| Formula | Symmetry | Method | Remark | Formation energy per atom [eV per atom] |
|---|---|---|---|---|
| Pd₉AgBi₂ | P4/mmm, #123 | vdW-DF-C09 | doubtful: it includes the strain energy of another functional's geometry | -0.16 |
| HfAlGa2 | P4/mmm | DFT-r2SCAN | - | -0.38 |